Compound  Symmetry  Case  Method  Remark  Substitution energy [eV]
Sc8Si3Te4Se  R-3m, #166  W incorporated on the Sc sublattice (W(Sc)) (next to 3 Si and 3 Te), 1-in-16 replacement  PET-OMat-S (machine-learned potential)  -  3.2
AuAl  Cmcm  In substituting for Al, 1 in 12  TM  doubtful: it includes the strain energy of another functional's geometry  0.4
Ba2Sc2O5  Cm  F substituting for O (4-fold site), 1 in 20  r2SCAN+D3(BJ)-ATM  doubtful: the cell, or its vacuum, may be too small for this result  0.4
Y2Pd4GaSn3  C222, #21  Cu incorporated on the Pd sublattice (Cu(Pd)) (site 2 of 3), 1-in-12 replacement  HSE06  -  1.0
MoPt4  C2/m  Zn substituting for Pt, 1 in 24  HSE06  -  -0.9
potassium vanadium antimonide  P6/mmm, #191  Ga incorporated on the Sb sublattice (Ga(Sb)) (6-fold site), 1-in-15 replacement  r2SCAN  -  -0.1
LaTaN2O  Pmc21, #26  Ca incorporated on the La sublattice (Ca(La)) (8-fold site), 1-in-8 replacement  PBEsol  -  2.5
MgPt2Zn2Ga2  R-3m  Pd substituting for Pt, 1 in 8  SevenNet-l3i5 (machine-learned potential)  -  0.4
MgAg2Ga5  Pbam  Si substituting for Ga (site 2 of 3), 1 in 20  r2SCAN  doubtful: it includes the strain energy of another functional's geometry  0.8
NiAs-type SnCu  -  Al incorporated on the Sn sublattice (Al(Sn)), 1-in-16 replacement  PBEsol  -  0.1
Zr3V2C5  R-3m, #166  Ti incorporated on the Zr sublattice (Ti(Zr)) (site 2 of 2), 1-in-12 replacement  r2SCAN  doubtful: the cells may differ in a second way, such as a distortion that only some of them made, so their differences needn't come from the stated change  0.0
HfPd3  Pm-3m, #221  Zr incorporated on the Hf sublattice (Zr(Hf)), 1-in-8 replacement  rMS-RPBEl  doubtful: it includes the strain energy of another functional's geometry  0.2
TiAl2  Cmmm  Cu substituting for Al (site 3 of 3), 1 in 24  MS-PBEl  doubtful: it includes the strain energy of another functional's geometry  0.3
TaCuAl6  P4/mmm  Mn substituting for Cu, 1 in 4  PBEsol  -  -1.2
MnIr3Al2  P-3m1  Hg substituting for Al, 1 in 12  SevenNet-0 (machine-learned potential)  -  3.5
tetragonal scheelite bismuth vanadate  I41/a, #88  Hf incorporated on the vanadium sublattice (Hf(V)), 1-in-4 replacement  PET-OMAD-S (machine-learned potential)  -  -0.9